Experimentally, Na2SeO3 (monoclinic, P21/c) has a density of 3.4 g/cm³.
Q: What does DFT-PBEsol give for Na2SeO3 (space group P321)?
A: The density is 3.382 g/cm³, the mean distance to the nearest neighbour is 1.939 Å, the lattice constant a is 5.576 Å, the lattice constant c is 6.306 Å and the mean distance from Se to its 3 nearest neighbours is 1.705 Å.

Q: What does DFT-PBE give for a neutral Ga vacancy defect (VGa) (site 2 of 3) in AlGa3In2N6 (space group Pm, no. 6) (simulation box of 24 atoms)?
A: The mean outward shift of the defect site's first shell of neighbours is 0.230 Å and the largest shift of a host atom is 0.245 Å.

Q: What does DFT (LDA) give for a nanosheet of GeSeSnTe (space group Pmc2_1, no. 26) (3-layer slab) (remark: doubtful)?
A: The electron affinity is 3.9 eV.

Q: What does vdW-DF-C09 give for a Mo substitutional on Nb (MoNb) in hexagonal B2Nb (1/8 substitution) (remark: doubtful: it includes the strain energy of another functional's geometry)?
A: The substitution energy is 1.4 eV.

Q: What does PBE+D3(BJ) give for a (11-20) slab of HgMgSeTe (space group R3m, no. 160) (11.2-Å-thick slab)?
A: The ionization potential is 5.2 eV.

When HfO2 (phase not stated) is measured, the electron affinity is 2.7 eV.
Q: What does DFT (LDA) give for a (001) slab of monoclinic HfO2 (space group P2_1/c, no. 14) (7.8-Å-thick slab)?
A: The electron affinity is 3.4 eV.

Q: What does LDA (VWN) give for a (010) slab of NbV (space group Cmmm, no. 65) (18.6-Å-thick slab)?
A: The density of states within about 0.2 eV of the Fermi level is 1.490 states/eV per atom.

Q: What does rev-vdW-DF2 give for an As substitutional on Se (AsSe) (next to 3 Mo) in MoSe4Ti (space group P-6m2, no. 187) (1/16 substitution) (remark: doubtful: it includes the strain energy of another functional's geometry)?
A: The substitution energy is 1.4 eV.